DFT results

crystal; space group; functional; bulk modulus [GPa]
Y5W2O12; C2/m; r2SCAN+U; 173
wurtzite magnesium telluride; -; r2SCAN+rVV10; 38
MgSc2O4; Imma; r2SCAN+rVV10; 167
Cu2SiSe3; Cc; r2SCAN+D4; 75
Mn5OF11; P1; r2SCAN+U; 31
Ag2HgSiSe4; I-42m; DFT-r2SCAN; 53
Cr3NaO8; C2/m; r2SCAN+U; 45
Al3Fe4Si; I4/mmm; DFT-r2SCAN; 102
In3AlP4; I-42m; r2SCAN+rVV10; 76
thulium cobaltite (TmCoO3); Pnma; r2SCAN+U; 231
VTi2O5; C2/c; DFT-r2SCAN; 197
CuPd5Mn2; Cmmm; DFT-r2SCAN; 157
Ti2TlC; P63/mmc; DFT-r2SCAN; 135
Y3Sb2Te; I4/mmm; DFT-r2SCAN; 65
TaTiSe; P4/nmm; DFT-r2SCAN; 55
BaCr2O4; Pmmn; r2SCAN+U; 129
Ba3Sb2O; Pbam; DFT-r2SCAN; 33
ZrLa4N5; C2/m; DFT-r2SCAN; 130
TiScN2; R-3m; DFT-PBEsol; 257
Be3Fe; Pm-3m; DFT-r2SCAN; 153
Nb4SiTe4; Pbam; r2SCAN+rVV10; 30
BaNi2Cu3; P6/mmm; DFT-r2SCAN; 97
Hf2NiGa3; R-3m; DFT-r2SCAN; 145
ScMnBi2O6; P-1; DFT-r2SCAN; 155
Pd8InTe2; C2/m; DFT-r2SCAN; 116
GdGa; Cmcm; DFT-r2SCAN; 67
Sc2InN; P63/mmc; DFT-r2SCAN; 109
TlKGeSe3; C2/m; r2SCAN+rVV10; 20
Cu3Sc; Pmmn; DFT-r2SCAN; 120
Co2As2O5; P-1; r2SCAN+U; 47
GaAuTeSe; Cc; r2SCAN+rVV10; 32
Pr2TeS; R3m; r2SCAN+rVV10; 75